ZrN (P6̄2m)
functional: PBEsol
ΔE_f: -1.59 eV atom⁻¹
measured: ZrN (Fm-3m): formation enthalpy = -87 kcal/mol (298 K)

Al₂CO (R3̄m), +2% biaxial strain in the (11-20) plane
functional: HSE06
softest optical mode frequency at q = 0 (negative if unstable): 143.9 1/cm

ordered NaAgCl₁.₅Br₀.₅ (P4/mmm)
functional: vdW-DF-cx
ΔE_f: -1.37 eV atom⁻¹

Zr₂PdAu₃Al₂ (P3m1)
functional: EAM (force field)
C44: 17.75 GPa
VRH Poisson's ratio: 0.432
longitudinal sound speed in the polycrystalline material: 3.464 km s⁻¹
transverse sound velocity v_t of the polycrystalline aggregate: 1.198 km s⁻¹
Debye characteristic temperature from elastic data: 149.9 K